With LDA, we obtain for an uncharged 180° domain wall in an SnS-type monolayer of Sn2STe (Sn and S above, Sn and Te below) (started on a row with an upper metal, two walls per 10 cells) (remark: not checked against measurements; the wall may be at a saddle, and functionals differ widely) a DW energy EDW (negative if the striped state is preferred) of 30.54 meV/Å, a maximum-slope wall width between rows of 7.5 Å and a polar displacement ratio u_max/u0 (peak between walls over uniform layer) of 1.03.
With r2SCAN+rVV10, we obtain for a monolayer of SnS-type PbGeSe₂ with Ge and Se in the top sublayer and Pb and Se in the bottom sublayer, containing an uncharged 180° domain wall (started between two rows, two walls per 10 cells) (remark: not checked against measurements; the wall may be at a saddle, and functionals differ widely) a DW energy EDW (negative if the striped state is preferred) of 62.48 meV/Å, a maximum-slope wall width between rows of 3.8 Å and a polar displacement ratio u_max/u0 (peak between walls over uniform layer) of 1.07.
With r2SCAN+rVV10, we obtain for an uncharged 180° domain wall in an SnS-type monolayer of Ge2SSe (Ge and S above, Ge and Se below) (domain period of 10 cells (two walls), walls started on rows of upper-side metal atoms) (remark: not checked against measurements; the wall may be at a saddle, and functionals differ widely) a DW energy EDW (negative if the striped state is preferred) of 216.30 meV/Å, a maximum-slope wall width between rows of 4.6 Å and a polar displacement ratio u_max/u0 (peak between walls over uniform layer) of 1.1.
With r2SCAN+rVV10, we obtain for an uncharged 180° domain wall in an SnS-type monolayer of GeTe (domain period of 10 cells (two walls), walls started on rows of upper-side metal atoms) (remark: not checked against measurements; the wall may be at a saddle, and functionals differ widely) a DW energy EDW (negative if the striped state is preferred) of 84.59 meV/Å, a maximum-slope wall width between rows of 8.2 Å and a polar displacement ratio u_max/u0 (peak between walls over uniform layer) of 0.96.